adsorbate-free RuAl(110), ordered monolayer of the carboxylic acid C12H25NO2 (R-COOH → RCOO* + ½ H2, R = 11-aminoundecyl), packing density 3.19 molecules/nm², 2 per supercell by optB88-vdW on rev-vdW-DF2 geometries (remark: not checked against measurements; r2SCAN+rVV10's magnetism here may be an artefact; noisy by about 0.05 eV) → work function of the uncoated surface 4.92 eV
2-atom Pt cluster on the β-Si₃N₄(101̄0) surface terminated by 4.5 NH₂ and 4.5 NH per nm², most stable structure located, not reacted with the substrate by rev-vdW-DF2 (remark: the same calculation in r2SCAN+rVV10 missed its lab check; an atom lies within the surface; may include a change of the surface itself; a lower flat form between the capping groups may have been missed) → binding energy per atom against isolated adatoms (positive if bound) 0.55 eV, energy to detach one atom as an isolated adatom 1.10 eV
diamond cubic silicon (Fd3̄m), Sn–Cu complex (Sn_Si–Cuᵢ), charge 0, spin 1/2, about C2v symmetry, nucleus: Si with 4 Si at 2.36 Å, 4.71 Å from the atom with the most spin, mean of 2 alike by hybrid DFT (HSE06) (remark: probably depends on the cell's size) → net spin on the atom (in its Voronoi cell) 0.005 electrons, net s spin on the atom (in its PAW sphere) 0.003 electrons
interstitial O near the Al₂SiO₅/GaN(0001) interface, 0.0 Å into the amorphous Al2SiO5 from interface 2, the N face, (000-1), of GaN against Al2SiO5, bonded to 1 Al + 3 Ga at charge +2, bonded to 1 Ga + 2 Si at charge -2 by hybrid DFT (HSE06) (remark: one site in one model; a metastable level; includes a wider rearrangement of the stack; the defect moves or rebonds away from this site; its depth differs with its charge; this method missed its lab check) → transition level above valence band of GaN (+2/+1) 2.81 eV, transition level below conduction band of GaN (+2/+1) 0.40 eV, transition level above valence band of amorphous Al2SiO5 (+2/+1) 3.76 eV, transition level below conduction band of amorphous Al2SiO5 (+2/+1) 1.96 eV
gas-phase reaction Pd(PF3)3 → Pd(PF3)2 + PF3 by a collision-limit estimate on PBE0-D3(BJ) (remark: not checked against measurements) → log10 of an upper bound on the high-pressure rate constant in s⁻¹ (200 °C) 7.5, log10 of an upper bound on the high-pressure rate constant in s⁻¹ (300 °C) 9.5, log10 of an upper bound on the high-pressure rate constant in s⁻¹ (400 °C) 10.9
aqueous [Ce(NO₃)(H₂O)₇]²⁺ ion, capped square antiprismatic, doublet, ligand bound by 2 O; ligand, in any protonation state: nitrate by B3LYP-D4/C-PCM with no outer waters → highest harmonic wavenumber 3838 cm-1
splitting of surface-bound AlCl₃ into surface-bound AlCl₂ and Cl on the Al/Sc-terminated (111) face of Al₃Sc already carrying 16.4 adsorbed aluminum atoms per square nanometer, simulation cell of 1.16 nm² in the surface plane by harmonic transition-state theory on rev-vdW-DF2 (remark: this method missed its lab check on clean surfaces' barriers; the surface itself rearranges; may be too fast, as any rise to the separated fragments isn't counted; further bonds break past the saddle) → log10 of the reaction probability per collision from the gas (300 °C) 0.0
bare rutile TiO2(110), ordered monolayer of the carboxylic acid C11H5F17O2 (R-COOH → RCOO* + H*, R = 1H,1H,2H,2H-perfluorodecyl, H* on a surface anion), 2.09 molecules per nm², 2 per cell by rev-vdW-DF2 (remark: this kind of calculation missed its lab check; sensitive to the slab's thickness) → monolayer thickness (from the uncoated surface's top atom to the molecules', not counting H) 9.2 Å
Cl transfer to the surface (WOCl₄* → WOCl₃* + Cl*) on the Si-terminated (112) slab of tetragonal WSi₂ with a preadsorbed W layer of 18.5 atoms nm⁻², simulation cell of 1.24 nm² in the surface plane by harmonic transition-state theory on optB88-vdW//rev-vdW-DF2 (remark: the same calculation in rev-vdW-DF2 missed its lab check on clean surfaces' barriers; an adsorbed state may be short-lived; it may split as it lands; the layer is metastable; may be too fast, as any rise to the separated fragments isn't counted; further bonds break past the saddle) → log10 of the forward rate constant in s⁻¹ (200 °C) 12.6, log10 of the forward rate constant in s⁻¹ (300 °C) 12.6, log10 of the forward rate constant in s⁻¹ (400 °C) 12.7
amorphous phase of InGaZnO₄ (3 K/ps quench), O atom (bonded to 1 In, 1 Ga and 2 Zn; 3.83 Å from the defect) at an O vacancy with one H 2.1 Å away (charge -1; as H on metal; the missing O was bonded to 2 In, 1 Ga and 1 Zn; the metals nearest to the vacant site are In at 1.3 Å, In at 2.1 Å, Ga at 2.3 Å, Zn at 2.7 Å and Ga at 3.4 Å) by HSE06 on r2SCAN geometries (remark: such values missed their lab check; a learned potential made the glass; metals trap two of the electrons, and in HSE06 such forms are almost never as stable as charge +1) → quadrupole coupling C_Q of ¹⁷O -2.82 MHz
CoSi2 (Fm-3m), interstitial Ga by DFT (r2SCAN) (remark: not checked against measurements; a lower, disordered structure isn't counted; it pushes an atom of Co off its site) → solution energy (against bulk Ga) 1.70 eV
indium adatom on platinum (111) by r2SCAN+rVV10 (remark: the program warned about an electronic state) → distance to the nearest Pt atom (at its lowest site) 2.72 Å, height above the clean surface's outermost atom (at its lowest site) 2.22 Å, Bader charge (at its lowest site) 0.66 e, magnitude of its Hirshfeld spin moment (at its lowest site) 0.00 μB, energy in the hcp hollow less that in the fcc hollow -0.009 eV
AlCl₂F* → AlCl₂* + F* on the Al-terminated Ni₂Al₃(101̄1) surface by optB88-vdW//rev-vdW-DF2 (remark: this method puts whole depositions too far uphill) → reaction energy (each species adsorbed separately) 0.33 eV
BCl₃ adsorbed on the clean α-Al₂O₃(11̄02) surface, 0.82 intact molecules per nm² by RPBE-D3//r2SCAN+rVV10 (remark: not checked against measurements) → adsorption energy (negative if bound) -2.31 eV
clean (111) surface of Au, reaction CoCp(CO)2 → Co(C5H5)(CO)* + CO* (dissociative adsorption), 1.16 nm² slab cell by rev-vdW-DF2//r2SCAN+rVV10 (remark: not checked against measurements) → adsorption energy before reaction (negative if bound) -0.78 eV, reaction energy (from the separated reactants to the product) -0.20 eV
amorphous oxide of In and Zn in the atomic ratio 5:1, In atom (bonded to 5 O and 1 H; to 6 O without the defect; 1.98 Å from the defect) at an O vacancy holding one H (charge +1; as H on metal; the missing O was bonded to 3 In; nearest metals In at 1.9 Å, In at 2.0 Å, In at 2.1 Å, In at 3.6 Å and In at 3.7 Å) by DFT (r2SCAN) (remark: such values missed their lab check, which had only other elements; a learned potential made the glass) → quadrupole coupling C_Q of ¹¹⁵In 202 MHz, field-gradient asymmetry η 0.09
HZO (Pc), W–H complex (W_Hf–Hᵢ), total magnetization (μB): 1 for q = +2, 2 for q = +1, metastable minimum for q = +2 by HISS (remark: the pair isn't bound at some charges; such barriers missed their lab check, and real ones can be far lower) → classical capture barrier from the configuration-coordinate curves (electron capture at charge +2) 1.18 eV, Marcus capture barrier (electron capture at charge +2) 1.10 eV
m-hafnium oxide, S–Si complex (S_O–Si_Hf), charge +1, spin 1/2, on the O site with 4 Hf at a mean 2.20 Å, about C1 symmetry, nucleus: O with 1 Si at 1.76 Å and 2 Hf at 2.12 to 2.19 Å, 2.62 Å from the atom with the most spin by PBEsol on HSE06 geometries (remark: this charge is never the stable one) → isotropic ¹⁷O hyperfine coupling a -4.21 MHz, axial ¹⁷O hyperfine coupling b (A∥ = a + 2b) -3.29 MHz, quadrupole coupling eQVzz/h of ¹⁷O -3.37 MHz, net spin on the atom (in its Voronoi cell) 0.021 electrons
diffusion of the Ir self-interstitial along the coincidence interface of IrAl(110) with O-terminated α-quartz SiO2(0001), matched at 10:6 surface cells, rotated by 0°, SiO2 strained by 1.4% and -0.6% by DFT (r2SCAN) (remark: this method missed its lab check; an idealized interface; metastable, as the host can rebuild around the defect) → migration barrier (along [001]) 1.67 eV, migration barrier (along [1-10]) 1.54 eV, migration barrier in the easiest direction minus the bulk's 0.89 eV, migration barrier in the easiest direction minus the bulk's, plus the segregation energy -5.89 eV
ZB gallium arsenide, Ag dopant on a Ga site, charge -1, spin 1/2, about C1 symmetry, nucleus: Ga with 4 As at 2.42 to 2.46 Å, 2.42 Å from the atom with the most spin by r2SCAN on HSE06 geometries (remark: sensitive to the k-mesh; the isotropic part lacks core polarization; in a test radical the isotropic part was over 25% off the all-electron value) → isotropic ⁶⁹Ga hyperfine coupling a -28.1 MHz, axial ⁶⁹Ga hyperfine coupling b (A∥ = a + 2b) -0.85 MHz
zinc-blende ZnSe (F-43m), Al on Zn's site next to a vacancy of Zn, in its lowest form at each charge by DD-r2SCAN (remark: not checked against measurements) → lowest principal value of the elastic dipole (positive if it expands the crystal) (charge -1, Fermi level at the valence band top) -5.2 eV, middle principal value of the elastic dipole (positive if it expands the crystal) (charge -1, Fermi level at the valence band top) -5.1 eV, highest principal value of the elastic dipole (positive if it expands the crystal) (charge -1, Fermi level at the valence band top) -4.5 eV
tungsten carbide (P6̄m2), vacancy-mediated Ta diffusion, W-site substitutional–vacancy pair, vacancy also on the W site by PBEsol on r2SCAN geometries (remark: not checked against measurements) → solute-vacancy binding energy (positive if they attract) 0.26 eV
Ga₇AlAs₈ (F4̄3m), Au dopant on a Ga site, chemically ordered alloy, 4a site, 4 As neighbors, mean bond length 2.46 Å by DFT (r2SCAN) (remark: the spin is unsure) → unpaired electrons (charge 0) 2, unpaired electrons (charge -1) 1, unpaired electrons (charge -2) 0.0, local moment on the Au atom (charge -1, in its PAW sphere) 0.15 μB
zinc-blende gallium phosphide, O–Zn complex (O_P–Zn_Ga), charge -1, spin 1/2, about Cs symmetry, nucleus: P with 4 Ga at 2.35 to 2.39 Å, 2.39 Å from the atom with the most spin by hybrid DFT (HSE06) (remark: this charge is never the stable one; the isotropic part lacks core polarization) → isotropic ³¹P hyperfine coupling a 92.6 MHz, axial ³¹P hyperfine coupling b (A∥ = a + 2b) 13.9 MHz
2H-aluminum nitride, O–S complex (O_N–S_N), charge +1, spin 1/2, about C1 symmetry, nucleus: Al with 2 N at 1.86 to 1.87 Å, 1 O at 1.97 Å and 1 S at 2.28 Å, with the most spin by r2SCAN on HSE06 geometries (remark: this charge is never the stable one) → net spin on the atom (in its Voronoi cell) 0.307 electrons
N_O with an additional H near the a-SiO₂/a-InGaZnO₄ interface, model 2, z = 1.5 Å into amorphous InGaZnO₄, with z = 0 at interface 1 by HISS (remark: one site in one model; the passivant doesn't stay bonded at the defect; includes a wider rearrangement of the stack; an unsure charge correction; the same calculation in HSE06 missed its lab check) → transition level above valence band of amorphous InGaZnO4 (+5/0) 2.10 eV
GaN(10-10), with one NH2 on each top Ga and one H on each top N, after adsorbing 1.0 HCl per nm², removal of one surface atom as NH3(g), 0.99 nm² cell by r2SCAN+rVV10 (remark: not checked against measurements; an upper bound) → removal energy (at the easiest site found, with any ligands taken from the surface) 0.49 eV
sinoite (disilicon dinitride oxide), Ca interstitial, ground-state configuration along the migration path by hybrid DFT (HSE06) (remark: not checked against measurements) → relaxation volume (charge +2, Fermi level at the valence band top) 0.7 Å³, relaxation volume (charge +2, Fermi level at the conduction band bottom) 19.3 Å³
zinc-blende SiGe, Pt dopant on a Si site, an ordered alloy, charge +1, spin 1/2, about C3v symmetry, nucleus: Si with 4 Ge at 2.40 Å, 7.8 Å from the atom with the most spin, mean of 3 alike by r2SCAN on HSE06 geometries (remark: sensitive to the k-mesh; the isotropic part lacks core polarization) → isotropic ²⁹Si hyperfine coupling a -7.56 MHz, axial ²⁹Si hyperfine coupling b (A∥ = a + 2b) -1.64 MHz
interstitial H near the HfSiO₄/Si(001) interface, 6.8 Å into the amorphous HfSiO4 from interface 1, the upper (001) face of Si against HfSiO4, bonded to 1 O at charge +1, bonded to 1 Hf at charge -1 by TASK (remark: one site in one model; the same calculation in HSE06 missed its lab check) → transition level above valence band of Si (+1/-1) 0.44 eV
H₃PO₄-induced Si–C bond scission in Si(OH)₂F–CH₃ (low-k OSG cluster model) in water, explicit solvation by 3 further H2O, 1 mol dm⁻³ etchant, by an associative mechanism by PBE0-D3(BJ)/SMD//B3LYP-D4 (remark: this method missed its lab check) → Gibbs energy of the reactant complex relative to the separated reactants (25 °C) 9.5 kJ/mol, Gibbs energy of the first transition state relative to the separated reactants (Si-O forms, 25 °C) 46.5 kJ/mol, Gibbs energy of the intermediate relative to the separated reactants (adduct, 25 °C) 36.9 kJ/mol, Gibbs energy of the second transition state relative to the separated reactants (Si-C breaks and 2 H transfers, 25 °C) 159.0 kJ/mol, Gibbs energy of the product complex relative to the separated reactants (25 °C) -63.6 kJ/mol
MoO₂Cl₂(a) → MoOCl₂(a) + O(a) on Si-terminated Mo₃Si(110) predosed to a coverage of 17.7 Mo atoms/nm², simulation cell of 1.35 nm² in the surface plane by RPBE//rev-vdW-DF2 (remark: the barrier may be far too high, as the path may not begin at the reactant's lowest pose) → energy of the transition state relative to the gas-phase reactant -4.94 eV